Simulation summary

Formula, Space group, Functional, Atomic volume [A^3/atom]
AgCrBr₄, P2/m, r2SCAN+U+rVV10, 26.3
TlHgBr₃, P2₁/m, r2SCAN+rVV10, 32.9
Sr₂Zn₇F₁₈, P1̄, r2SCAN, 12.1
Cs₂Pa(BO₃)₂, R3̄m, r2SCAN, 17.1
Sr₂Rh₃Sb₄, Fmmm, r2SCAN, 24.1
CoRh₆Ga, C2/m, r2SCAN, 13.5
TlMgF₅, C2/c, r2SCAN, 13.9
AgCd₂GaSe₄, Cm, r2SCAN+rVV10, 26.4
Ag₂Ga, Cmc2₁, r2SCAN, 16.9
TaV₂B, Cmcm, r2SCAN, 12.4
CrAu5, C2/m, r2SCAN, 17.2
KLiCoO₃, Cmcm, r2SCAN+U, 11.8